Simulation summary

trigonal Fe2Pd7 in P-31m, No. 162 by EAM (force field) → G_VRH 55.27 GPa, aggregate Young's modulus Y (VRH) 151.4 GPa, elastic stiffness c11 287.5 GPa, elastic stiffness c12 158.8 GPa, elastic stiffness c13 137.6 GPa, elastic stiffness c33 302.6 GPa
cubic RbTlRuF6 in F-43m, No. 216 by SOGGA11 (remark: doubtful: the average over energy may be far from the value at the Fermi level itself, and can even change the other way) → density of electronic states g(E) within roughly 0.2 eV on either side of the Fermi level 0.907 states/eV per atom
rhombohedral Hf2MnCo3 in R-3m, No. 166, (0001) plane strained biaxially by -1% by r2SCAN → density of electronic states g(E) within roughly 0.2 eV on either side of the Fermi level 0.634 states/eV per atom, degree of spin polarisation around EF -25.33 %, maximum local spin moment 2.815 μB
monoclinic NbWMoSe6 in Cm, No. 8, under 3 GPa by optB86b-vdW → density of electronic states g(E) within roughly 0.2 eV on either side of the Fermi level 0.398 states/eV per atom